Simulation summary

* gas-phase reaction ZnMe(NHtBu) → ZnMe(NH2) + Me2C=CH2: ωB97M(2)//PBE0-D3(BJ) (remark: not checked against measurements) one-step activation enthalpy at 298 K 272.9 kJ/mol
* the gas-phase abstraction Ga(CH3)3 + Cl → Ga(CH2)(CH3)2 + HCl: PW6B95-D3(BJ)//ωB97X-D3(BJ) (remark: the same calculation in ωB97M-V missed its lab check on activation energies; the saddle lies below the separated products) activation enthalpy at 298 K relative to the separated reactants on the doublet surface -34.0 kJ/mol
* vapor-phase ligand metathesis of BCl3 with SiH2Cl2 giving BHCl2 and SiHCl3: PW6B95-D3(BJ)//ωB97X-D3(BJ) (remark: not checked against measurements) enthalpic barrier at 298 K from infinitely separated reactants along the singlet reaction path 86.3 kJ/mol
* gas-phase reaction SiCl3(CH2CH2CH3) + SiH(OSiH3)3 → Si(OSiH3)3(SiCl2(CH2CH2CH3)) + HCl, second reactant: a molecular model of a hydride; surface modeled: silica: ωB97M-V//ωB97X-D3(BJ) (remark: not checked against measurements) enthalpic barrier at 298 K from infinitely separated reactants along the singlet reaction path 238.2 kJ/mol